When a Zn atom (neighbours O at 1.91, 1.96 and 2.17 Å; H at 1.59 Å; nearest metal In at 2.96 Å; 1.59 Å from the defect) at two interstitial H from a split H2 (charge 0; as one H on metal and a hydroxyl; the metals nearest to either H are Zn at 1.6 Å, Ga at 2.4 Å, Zn at 2.5 Å, Ga at 2.6 Å and Zn at 2.7 Å) in InGaZnO₄ in a low-density amorphous state at 5.53 g/cm³ is calculated with r2SCAN ΔSCF (remark: not checked against measurements; a learned potential made the glass), the core-level Zn 2p binding-energy shift (relative to its element's mean in the defect-free film) is -0.30 eV.

When the metal atom (of those within 4 Å) whose 1s level changes most at interstitial H (charge +1) in a-InGaZnO (In:Ga:Zn = 1:4:1) is calculated with r2SCAN ΔSCF (remark: not checked against measurements; a learned potential made the glass; without the cell's charged background, about 0.2 eV higher per unit of positive charge; some sites include a lasting rearrangement of the glass), the core-level Zn 2p binding-energy shift (relative to its element's mean in the defect-free film, lowest of 5 sites where that is Zn) is -0.27 eV and the core-level Zn 2p binding-energy shift (relative to its element's mean in the defect-free film, highest of 5 sites where that is Zn) is 0.96 eV.

We ran LAK ΔSCF on r2SCAN geometries on a Zn atom (neighbours O at 1.93, 1.94, 1.99 and 2.05 Å; nearest metal Zn at 2.68 Å; 2.5 Å from the defect) at interstitial H (charge +1; as a hydroxyl; nearest metals Ga at 2.4 Å, Zn at 2.5 Å, Ga at 2.6 Å, Ga at 3.0 Å and Ga at 3.1 Å) in amorphous Ga-Zn-O with Ga:Zn = 2:1 (remark: not checked against measurements; a learned potential made the glass; without the cell's charged background, about 0.2 eV higher per unit of positive charge) and found that its core-level Zn 2p binding-energy shift (relative to its element's mean in the defect-free film) is 0.13 eV.

We ran LAK ΔSCF on r2SCAN geometries on a Zn atom (neighbours O at 1.90, 1.96, 2.03 and 2.06 Å; nearest metal Ga at 2.75 Å; 2.36 Å from the defect) at interstitial H (charge +1; as a hydroxyl; nearest metals Zn at 2.4 Å, Zn at 2.4 Å, Zn at 2.6 Å, Ga at 2.8 Å and Zn at 2.8 Å) in a-InGaZnO (In:Ga:Zn = 1:3:6) (remark: not checked against measurements; a learned potential made the glass; includes a lasting rearrangement of the glass; without the cell's charged background, about 0.2 eV higher per unit of positive charge) and found that its core-level Zn 2p binding-energy shift (relative to its element's mean in the defect-free film) is 0.29 eV.

When a Zn atom (neighbours O at 1.91, 1.96, 2.02 and 2.11 Å; nearest metal Zn at 2.77 Å; 2.35 Å from the defect) at interstitial H (charge +1; as a hydroxyl; nearest metals Zn at 2.2 Å, Zn at 2.4 Å, Zn at 2.4 Å, Zn at 2.5 Å and Zn at 3.2 Å) in a-InGaZnO (In:Ga:Zn = 2:1:3) is calculated with r2SCAN ΔSCF (remark: not checked against measurements; a learned potential made the glass; includes a lasting rearrangement of the glass; without the cell's charged background, about 0.2 eV higher per unit of positive charge), the core-level Zn 2p binding-energy shift (relative to its element's mean in the defect-free film) is 0.39 eV.

When a Zn atom (bonded to 3 O at 1.97 to 2.08 Å and 1 Zn at 2.51 Å; 1.7 Å from the defect's centre; 2.2 Å into the amorphous InGaZn4O7 from the interface) at an O vacancy (charge 0; 1.4 Å into the amorphous InGaZn4O7 from the interface) in a stack of amorphous Al2O3 on amorphous InGaZn4O7 is calculated with PBEsol ΔSCF on HSE06 geometries (remark: atoms' shifts narrowly missed their lab check; one small model of the interface), the core-level Zn 2p binding-energy shift (relative to the same atom without the defect) is 0.03 eV, the initial-state part of the Zn 2p shift (relative to the same atom without the defect) is 0.64 eV and the final-state (screening) part of the Zn 2p shift (relative to the same atom without the defect) is -0.61 eV.

When a Zn atom (neighbours O at 1.87, 1.87 and 1.99 Å; nearest metal Zn at 2.86 Å; 2.24 Å from the defect) at an O vacancy (charge +2; the missing O was bonded to 1 In, 2 Ga and 1 Zn; nearest metals In at 1.9 Å, Ga at 2.2 Å, Zn at 2.2 Å, Ga at 2.3 Å and Zn at 2.9 Å) in amorphous In-Ga-Zn oxide (In:Ga:Zn = 2:1:1) is calculated with HSE06 ΔSCF on r2SCAN geometries (remark: not checked against measurements; a learned potential made the glass; without the cell's charged background, about 0.2 eV higher per unit of positive charge), the core-level Zn 2p binding-energy shift (relative to its element's mean in the defect-free film) is 1.06 eV.

We ran LAK ΔSCF on r2SCAN geometries on a Zn atom (neighbours O at 1.98, 2.00 and 2.00 Å; H at 1.65 Å; nearest metal In at 2.94 Å; 1.65 Å from the defect) at interstitial H (charge -1; as H on metal; nearest metals Zn at 1.7 Å, Ga at 2.0 Å, Zn at 2.0 Å, Ga at 3.1 Å and Zn at 3.2 Å) in a-InGaZnO (In:Ga:Zn = 2:1:2) (remark: not checked against measurements; a learned potential made the glass; usually not the lowest form at this charge; without the cell's charged background, about 0.2 eV higher per unit of positive charge) and found that its core-level Zn 2p binding-energy shift (relative to its element's mean in the defect-free film) is 0.16 eV.

We ran LAK ΔSCF on r2SCAN geometries on a Zn atom (neighbours O at 1.96, 2.08, 2.09 and 2.22 Å; H at 1.88 Å; nearest metal Zn at 2.96 Å; 1.88 Å from the defect) at an O vacancy holding one H (charge +1; as H on metal; the missing O was bonded to 4 Zn; nearest metals Zn at 1.9 Å, Zn at 2.0 Å, Zn at 2.0 Å, Zn at 3.0 Å and Zn at 3.5 Å) in amorphous In-Zn-O with In:Zn = 1:3 (remark: not checked against measurements; a learned potential made the glass; without the cell's charged background, about 0.2 eV higher per unit of positive charge) and found that its core-level Zn 2p binding-energy shift (relative to its element's mean in the defect-free film) is 0.27 eV.

When a Zn atom (neighbours O at 1.99, 2.07, 2.21 and 2.22 Å; H at 1.67 Å; nearest metal Zn at 3.06 Å; 1.67 Å from the defect) at an O vacancy holding one H (charge -1; as H on metal; the missing O was bonded to 2 In, 1 Ga and 1 Zn; nearest metals Ga at 1.8 Å, In at 2.1 Å, In at 2.2 Å, Zn at 2.2 Å and In at 3.5 Å) in a-InGaZnO (In:Ga:Zn = 5:1:3) is calculated with LAK ΔSCF on r2SCAN geometries (remark: not checked against measurements; a learned potential made the glass; it may ionize in a larger cell; metals trap two of the electrons, and in HSE06 such forms are almost never as stable as charge +1; without the cell's charged background, about 0.2 eV higher per unit of positive charge), the core-level Zn 2p binding-energy shift (relative to its element's mean in the defect-free film) is -0.33 eV.